Simulation summary

a-GaZnO (Ga:Zn = 5:1), O atom (bonded to 2 Ga and 1 Zn; 2.86 Å from the defect) at an O vacancy with one H 2.1 Å away (charge -1; as H on metal; the missing O was bonded to 3 Ga; the metals nearest to the vacant site are Ga at 1.5 Å, Ga at 1.6 Å, Ga at 2.1 Å, Ga at 3.2 Å and Zn at 3.3 Å) by r²SCAN (remark: not checked against measurements; a learned potential made the glass; metals trap two of the electrons; without the cell's charged background, about 0.2 eV higher per unit of positive charge; with the core hole its sign may differ) -> initial-state O 1s binding-energy shift (relative to its element's mean in the defect-free film) 0.01 eV, initial-state O 1s binding-energy shift (relative to the same atom without the defect) -0.54 eV